Relaxed structures from a DFT study of Co on Ge's site in Ge (Fd-3m); at the measured lattice

They can include metastable forms, forms that only their symmetry keeps from distorting, and reference structures, such as a clean host or a free molecule. Many lattices were held, and may come from another functional. Learned potentials proposed many of the starting structures, and made any amorphous part.

A supercell with the defect (1 Co and 215 Ge atoms, net moment 1 μB), relaxed in HSE06:
216
Lattice="-16.9712 0.0001 0 -0.0001 16.9732 0 0 0 -16.9735" pbc="T T T"
Ge -16.269 0.706 -16.269
Ge -10.606 0.708 -16.267
Ge -4.947 0.706 -16.266
Ge -13.443 3.54 -16.266
Ge -7.783 3.531 -16.265
Ge -2.124 3.543 -16.264
Ge -16.277 6.38 -16.259
Ge -10.607 6.367 -16.266
Ge -4.957 6.358 -16.264
Ge -13.443 9.196 -16.267
Ge -7.772 9.191 -16.264
Ge -2.066 9.25 -16.319
Ge -16.287 11.998 -16.339
Ge -10.608 12.018 -16.269
Ge -4.935 12.01 -16.26
Ge -7.775 14.845 -16.266
Ge -2.12 14.844 -16.268
Ge -13.43 14.858 -16.268
Ge -12.025 2.122 -14.855
Ge -6.366 2.119 -14.851
Ge -0.708 2.125 -14.856
Ge -9.195 4.949 -14.851
Ge -14.854 4.957 -14.854
Ge -12.024 7.781 -14.854
Ge -0.749 7.784 -14.856
Ge -14.873 10.611 -14.871
Ge -9.189 10.608 -14.857
Ge -3.531 10.566 -14.856
Ge -12.025 13.434 -14.858
Ge -6.358 13.432 -14.854
Ge -0.704 13.413 -14.872
Ge -14.853 16.263 -14.858
Ge -9.192 16.262 -14.855
Ge -3.533 16.263 -14.854
Ge -3.541 4.951 -14.846
Ge -6.365 7.774 -14.846
Ge -16.276 9.187 -13.451
Ge -2.129 12.01 -13.452
Ge -13.439 0.706 -13.44
Ge -7.78 0.702 -13.438
Ge -2.122 0.707 -13.44
Ge -16.27 3.541 -13.439
Ge -10.612 3.535 -13.438
Ge -4.953 3.53 -13.435
Ge -13.442 6.368 -13.44
Ge -7.785 6.362 -13.435
Ge -2.125 6.358 -13.43
Ge -10.607 9.194 -13.44
Ge -4.957 9.19 -13.43
Ge -13.443 12.024 -13.443
Ge -7.773 12.017 -13.439
Ge -16.263 14.844 -13.443
Ge -10.608 14.848 -13.44
Ge -4.947 14.845 -13.44
Ge -14.853 2.125 -12.029
Ge -9.194 2.121 -12.025
Ge -3.537 2.119 -12.022
Ge -6.365 4.95 -12.023
Ge -0.712 4.947 -12.019
Ge -12.026 4.953 -12.026
Ge -14.855 7.782 -12.028
Ge -9.195 7.778 -12.021
Ge -3.541 7.774 -12.022
Ge -12.025 10.604 -12.03
Ge -6.368 10.603 -12.019
Ge -0.708 10.607 -12.032
Ge -14.855 13.432 -12.026
Ge -9.19 13.434 -12.028
Ge -3.534 13.432 -12.028
Ge -12.023 16.264 -12.028
Ge -6.362 16.262 -12.025
Ge -0.711 16.262 -12.03
Ge -16.261 0.706 -10.613
Ge -10.608 0.706 -10.609
Ge -4.95 0.703 -10.607
Ge -13.439 3.537 -10.609
Ge -7.78 3.535 -10.608
Ge -2.123 3.531 -10.604
Ge -16.27 6.366 -10.613
Ge -10.612 6.366 -10.607
Ge -4.953 6.362 -10.603
Ge -13.443 9.194 -10.612
Ge -7.784 9.193 -10.603
Ge -2.123 9.191 -10.615
Ge -16.27 12.018 -10.61
Ge -10.609 12.026 -10.613
Ge -4.949 12.017 -10.613
Ge -7.778 14.848 -10.609
Ge -2.122 14.845 -10.612
Ge -13.436 14.851 -10.612
Ge -12.023 2.123 -9.195
Ge -6.363 2.121 -9.193
Ge -0.711 2.122 -9.195
Ge -3.537 4.948 -9.192
Ge -14.854 4.956 -9.197
Ge -9.194 4.952 -9.194
Ge -12.024 7.783 -9.194
Ge -6.367 7.778 -9.192
Ge -0.708 7.783 -9.197
Ge -14.851 10.611 -9.195
Ge -9.193 10.604 -9.195
Ge -3.531 10.607 -9.198
Ge -12.021 13.437 -9.199
Ge -6.359 13.433 -9.197
Ge -0.705 13.437 -9.196
Ge -14.85 16.267 -9.199
Ge -9.192 16.264 -9.195
Ge -3.533 16.263 -9.195
Ge -13.435 0.708 -7.779
Ge -7.778 0.706 -7.778
Ge -2.12 0.709 -7.781
Ge -16.261 3.54 -7.777
Ge -10.608 3.537 -7.778
Ge -4.95 3.535 -7.774
Ge -13.439 6.367 -7.778
Ge -7.78 6.365 -7.775
Ge -2.122 6.366 -7.78
Ge -16.269 9.197 -7.779
Ge -10.606 9.195 -7.78
Ge -4.948 9.193 -7.78
Ge -13.435 12.024 -7.782
Ge -7.775 12.025 -7.778
Ge -2.119 12.018 -7.78
Ge -4.948 14.848 -7.779
Ge -16.263 14.853 -7.783
Ge -10.607 14.851 -7.779
Ge -14.85 2.126 -6.365
Ge -9.191 2.123 -6.363
Ge -3.533 2.122 -6.362
Ge -12.023 4.955 -6.363
Ge -6.362 4.953 -6.361
Ge -0.711 4.957 -6.361
Ge -14.853 7.786 -6.362
Ge -9.192 7.782 -6.362
Ge -3.534 7.78 -6.364
Ge -12.016 10.612 -6.371
Ge -6.358 10.604 -6.362
Ge -0.704 10.612 -6.359
Ge -14.847 13.441 -6.371
Ge -9.188 13.437 -6.365
Ge -3.529 13.434 -6.362
Ge -12.02 16.267 -6.366
Ge -6.359 16.264 -6.363
Ge -0.705 16.271 -6.371
Ge -16.264 0.709 -4.951
Ge -13.429 9.195 -4.957
Ge -16.258 12.029 -4.951
Ge -10.604 12.023 -4.951
Ge -13.435 14.852 -4.951
Ge -2.12 14.857 -4.957
Ge -10.607 0.708 -4.95
Ge -4.948 0.706 -4.947
Ge -13.437 3.54 -4.949
Ge -7.778 3.537 -4.947
Ge -2.121 3.54 -4.944
Ge -16.263 6.372 -4.943
Ge -10.608 6.367 -4.946
Ge -4.947 6.368 -4.944
Ge -7.775 9.194 -4.944
Ge -2.12 9.195 -4.944
Ge -4.944 12.024 -4.944
Ge -7.775 14.851 -4.949
Ge -12.021 2.126 -3.536
Ge -6.359 2.125 -3.533
Ge -0.705 2.123 -3.535
Ge -14.855 4.954 -3.532
Ge -9.19 4.956 -3.532
Ge -3.534 4.957 -3.531
Ge -12.025 7.786 -3.533
Ge -6.358 7.781 -3.531
Ge -0.706 7.801 -3.513
Ge -14.845 10.606 -3.542
Ge -9.191 10.61 -3.535
Ge -3.517 10.609 -3.515
Ge -12.016 13.441 -3.539
Ge -6.361 13.432 -3.531
Ge -0.71 13.441 -3.541
Ge -14.847 16.271 -3.54
Ge -9.188 16.267 -3.536
Ge -3.529 16.262 -3.533
Ge -13.436 0.709 -2.123
Ge -7.774 0.705 -2.124
Ge -2.119 0.706 -2.117
Ge -16.269 3.538 -2.116
Ge -10.609 3.541 -2.124
Ge -4.948 3.541 -2.116
Ge -13.444 6.373 -2.123
Ge -7.773 6.366 -2.116
Ge -2.128 6.38 -2.108
Ge -10.608 9.196 -2.117
Ge -4.935 9.187 -2.109
Ge -16.287 9.271 -2.101
Ge -13.436 12.029 -2.127
Ge -7.777 12.017 -2.116
Ge -2.047 11.998 -2.102
Ge -4.943 14.843 -2.124
Ge -16.258 14.851 -2.127
Ge -10.604 14.852 -2.122
Ge -14.851 2.123 -0.709
Ge -9.193 2.122 -0.703
Ge -3.531 2.125 -0.706
Ge -6.368 4.946 -0.702
Ge -12.026 4.958 -0.704
Ge -0.708 4.959 -0.706
Ge -14.875 7.803 -0.71
Ge -9.189 7.784 -0.707
Ge -3.529 7.786 -0.665
Ge -12.027 10.612 -0.711
Ge -6.356 10.607 -0.707
Co -0.708 10.606 -0.706
Ge -14.846 13.441 -0.702
Ge -9.191 13.436 -0.709
Ge -3.513 13.412 -0.71
Ge -12.016 16.271 -0.711
Ge -6.357 16.262 -0.704
Ge -0.704 16.259 -0.71
